According to LAK on r2SCAN geometries, an O atom (bonded to 1 In and 3 Ga; 3.99 Å from the defect) at interstitial H (charge -1; as a hydroxyl; nearest metals Zn at 2.4 Å, Ga at 2.5 Å, Zn at 2.6 Å, Ga at 2.6 Å and In at 3.1 Å) in amorphous In-Ga-Zn oxide (In:Ga:Zn = 1:4:1) (remark: such values missed their lab check; a learned potential made the glass; metals trap two of the electrons, and in HSE06 such forms are almost never as stable as charge +1; includes a lasting rearrangement of the glass) has a ¹⁷O quadrupolar coupling constant C_Q of -2.15 MHz.
At the LAK on r2SCAN geometries level, an O atom (bonded to 4 In; 3.13 Å from the defect) at an O vacancy holding one H (charge +1; as H on metal; the missing O was bonded to 3 In; nearest metals In at 1.7 Å, In at 2.0 Å, In at 3.3 Å, Zn at 3.5 Å and In at 3.6 Å) in amorphous In-Zn oxide (In:Zn = 2:1) (remark: such values missed their lab check; a learned potential made the glass; includes a lasting rearrangement of the glass) shows a ¹⁷O quadrupolar coupling constant C_Q of 2.10 MHz.
According to DFT-r2SCAN, an O atom (bonded to 3 In and 1 Ga; 3.91 Å from the defect) at an O vacancy holding one H (charge +1; as H on metal; the missing O was bonded to 4 In; nearest metals In at 2.1 Å, In at 2.2 Å, In at 2.6 Å, In at 2.6 Å and In at 3.7 Å) in amorphous In-Ga-Zn-O (In:Ga:Zn = 3:1:1) (remark: such values missed their lab check; a learned potential made the glass) has a ¹⁷O quadrupolar coupling constant C_Q of 2.02 MHz and a ηQ of 0.29.
According to LAK on r2SCAN geometries, an O atom (bonded to 4 Zn; 3.69 Å from the defect) at an O vacancy holding two H (charge +2; as one H on metal and a hydroxyl; the missing O was bonded to 1 Ga and 3 Zn; nearest metals Ga at 1.8 Å, Zn at 1.9 Å, Zn at 2.5 Å, Ga at 3.2 Å and Zn at 3.2 Å) in amorphous GaZnO_x (Ga/Zn = 1/5) (remark: such values missed their lab check; a learned potential made the glass) has a ¹⁷O quadrupolar coupling constant C_Q of 2.27 MHz.
At the LAK on r2SCAN geometries level, an O atom (bonded to 1 In and 2 Ga at 1.83 to 2.16 Å) (the lower in coupling of 2 such) in amorphous InGaO_x (In/Ga = 1/1) (pristine, quenched model 6) (remark: such values missed their lab check; a learned potential made the glass) shows a ¹⁷O quadrupolar coupling constant C_Q of 4.87 MHz.
According to LAK on r2SCAN geometries, an O atom (bonded to 3 In; 2.72 Å from the defect) at an O vacancy (charge 0; the missing O was bonded to 3 In and 1 Zn; nearest metals In at 2.1 Å, Zn at 2.1 Å, In at 2.1 Å, In at 2.4 Å and In at 3.8 Å) in amorphous InZnO_x (In/Zn = 5/1) (remark: such values missed their lab check; a learned potential made the glass; it may ionize in a larger cell; the sign means little, as η is near 1) has a ¹⁷O quadrupolar coupling constant C_Q of 1.36 MHz.
At the r2SCAN with semicore states level, an O atom (bonded to 2 In and 2 Zn at 1.99 to 2.19 Å) in amorphous InZnO_x (In/Zn = 1/2) (pristine, quenched model 3) (remark: such values missed their lab check; a learned potential made the glass) shows a ¹⁷O quadrupolar coupling constant C_Q of -2.82 MHz.
At the DFT-r2SCAN level, an O atom (bonded to 2 Ga and 1 Zn; 1.87 Å from the defect) at an O vacancy holding two H (charge +2; as one H on metal and a hydroxyl; the missing O was bonded to 1 Ga and 3 Zn; nearest metals Ga at 1.6 Å, Zn at 2.1 Å, Zn at 2.1 Å, Zn at 2.6 Å and In at 3.4 Å) in amorphous In-Ga-Zn-O (In:Ga:Zn = 1:3:6) (remark: such values missed their lab check; a learned potential made the glass) shows a ¹⁷O quadrupolar coupling constant C_Q of 3.69 MHz and a ηQ of 0.48.
According to LAK on r2SCAN geometries, an O atom (bonded to 3 In and 1 Zn at 1.95 to 2.22 Å) in amorphous In-Ga-Zn oxide (In:Ga:Zn = 3:2:1) (defect-free, quenched sample 8) (remark: such values missed their lab check; a learned potential made the glass) has a ¹⁷O quadrupolar coupling constant C_Q of 2.06 MHz.
At the LAK on r2SCAN geometries level, an O atom (bonded to 3 In and 1 Ga at 1.97 to 2.23 Å) in amorphous InGaO_x (In/Ga = 2/1) (pristine, quenched model 8) (remark: such values missed their lab check; a learned potential made the glass) shows a ¹⁷O quadrupolar coupling constant C_Q of 1.54 MHz.
At the HSE06 on r2SCAN geometries level, an O atom (bonded to 2 In, 1 Ga and 1 Zn; 2.97 Å from the defect) at interstitial H (charge -1; as a hydroxyl; nearest metals Zn at 2.5 Å, In at 2.6 Å, In at 2.7 Å, In at 2.7 Å and In at 2.7 Å) in InGaZnO₄ (amorphous, quench rate = 3 K/ps) (remark: such values missed their lab check; a learned potential made the glass; metals trap two of the electrons, and in HSE06 such forms are almost never as stable as charge +1; includes a lasting rearrangement of the glass) shows a ¹⁷O quadrupolar coupling constant C_Q of -2.73 MHz.
According to HSE06 on r2SCAN geometries, an O atom (bonded to 2 In and 2 Zn; 2.96 Å from the defect) at an O vacancy holding two H (charge +2; as one H on metal and a hydroxyl; the missing O was bonded to 1 In and 2 Zn; nearest metals Zn at 1.9 Å, Zn at 2.0 Å, In at 2.2 Å, Zn at 2.7 Å and Zn at 3.1 Å) in amorphous In-Ga-Zn-O (In:Ga:Zn = 5:1:6) (remark: such values missed their lab check; a learned potential made the glass) has a ¹⁷O quadrupolar coupling constant C_Q of 2.83 MHz.
At the LAK on r2SCAN geometries level, an O atom (bonded to 1 In and 2 Ga at 1.82 to 2.26 Å) (the higher in coupling of 2 such) in amorphous In-Ga-Zn-O (In:Ga:Zn = 2:3:1) (pristine, quenched model 3) (remark: such values missed their lab check; a learned potential made the glass) shows a ¹⁷O quadrupolar coupling constant C_Q of 4.57 MHz.
According to DFT-r2SCAN, an O atom (bonded to 3 Ga; 3.68 Å from the defect) at interstitial H (charge -1; as a hydroxyl; nearest metals Ga at 2.5 Å, Ga at 2.6 Å, Ga at 2.8 Å, Ga at 3.0 Å and Ga at 3.2 Å) in amorphous InGaO_x (In/Ga = 1/5) (remark: such values missed their lab check; a learned potential made the glass; metals trap two of the electrons, and in HSE06 such forms are almost never as stable as charge +1; includes a lasting rearrangement of the glass) has a ¹⁷O quadrupolar coupling constant C_Q of 4.76 MHz and a ηQ of 0.62.
According to DFT-r2SCAN, an O atom (bonded to 3 Ga; 3.11 Å from the defect) at an O vacancy holding one H (charge +1; as H on metal; the missing O was bonded to 3 Ga; nearest metals Ga at 1.8 Å, Ga at 2.1 Å, Ga at 2.9 Å, Ga at 3.1 Å and Ga at 3.7 Å) in amorphous GaZnO_x (Ga/Zn = 5/1) (remark: such values missed their lab check; a learned potential made the glass; includes a lasting rearrangement of the glass) has a ¹⁷O quadrupolar coupling constant C_Q of 5.13 MHz and a ηQ of 0.31.
At the LAK on r2SCAN geometries level, an O atom (bonded to 3 Ga; 3.71 Å from the defect) at an O vacancy (charge +2; the missing O was bonded to 3 Ga; nearest metals Ga at 1.9 Å, Ga at 2.1 Å, Ga at 2.4 Å, Ga at 3.5 Å and Ga at 3.5 Å) in amorphous Ga2O3 (remark: such values missed their lab check; a learned potential made the glass) shows a ¹⁷O quadrupolar coupling constant C_Q of 5.28 MHz.